Within PBEsol, Sn4GeS3Te2 [Cm, monoclinic] (+1.5% uniaxial strain along [010]) is found to have a unit-cell edge length a of 7.178 angstrom, a unit cell dimension b of 4.221 angstrom, a c-axis lattice parameter of 17.14 angstrom, a density of 5.811 g/cm3, a mean nearest-neighbour (NN) spacing of 2.849 angstrom and a shortest Te–neighbor distance in the first coordination shell of 2.877 angstrom.

Zr2Ti3N5 (zirconium titanium nitride) [C2/m, monoclinic] (+1% uniaxial strain along [001]) was studied in r2SCAN, where its density of states within about 0.2 eV of the Fermi energy equals 0.404 states/eV per atom, its elastic strain energy equals 1.115 meV per atom and its uniaxial stress (tension positive) equals 3.592 GPa.

Co4NiSi10 (cobalt nickel silicide) [R-3m, rhombohedral] (+3% biaxial strain in the (0001) plane) was studied in PBEsol, where its unit-cell edge length a equals 3.873 angstrom, its c-axis lattice parameter equals 45.24 angstrom, its density equals 4.876 g/cm3, its mean nearest-neighbour (NN) spacing equals 2.293 angstrom, its shortest Si–neighbor distance in the first coordination shell equals 2.258 angstrom and its distance from silicon to the furthest atom in its first coordination sphere equals 2.749 angstrom.

Within PBEsol, cadmium(II) sulfate [Cmcm, orthorhombic] is found to have a lowest q = 0 optical phonon frequency ν_opt (minus sign if imaginary) of 38.98 cm-1, an average ε_∞ of 3.185 and a n_avg (long-wavelength limit, mean over directions) of 1.785.

YAl2Si2 (yttrium aluminum silicide) [P-3m1, trigonal] was studied in r2SCAN, where its total DOS at the Fermi energy equals 0.307 states/eV per atom.

Within PBEsol, AuInGa4Se8 (gold indium gallium selenide) [F-43m, cubic] (on the lattice of AuInCr4Se8) is found to have a density of states within about 0.4 eV of the Fermi energy of 0.064 states/eV per atom.

Bi2As4SeTe8 [Cm, monoclinic] (on the lattice of Bi2Sb4SeTe8) was studied in PBE+D3(BJ) (remark: doubtful: the gap is so narrow that the bands may be inverted), where its hole effective mass m_h* harmonically averaged over directions equals 0.214 m_e.

Within PET-MAD-S 1.6 (machine-learned potential), calcite-type gallium borate (+2% biaxial strain in the (10-10) plane) is found to have an elastic strain energy of 7.745 meV per atom and a mean biaxial stress (tension positive) of 6.894 GPa.